DFT results

Compound & System & Theory & Remark & q$_{Bader}$(Ge) with the core hole (hole charge included) [e] \\
\hline
clean (100) surface of germanium with p(2×2) ordering of buckled dimers & surface Ge atom (bonded to 3 Ge; 0.8 Å below the surface's top heavy atom; one of 4 alike) & r2SCAN on r2SCAN+rVV10 geometries & less sure, as electrons probably drifted into a level that the hole pulls down & -0.28 \\